Simulation summary

Task: estimate the PBEsol result for a single Zr adatom on Hf(0001).
Answer: nearest-neighbour distance to Hf at the preferred adsorption site 2.76 Å, perpendicular height over the clean surface's highest atom, in the most favorable site 2.13 Å and absolute value of the Hirshfeld-projected spin moment on the adatom, most stable site 0.42 μB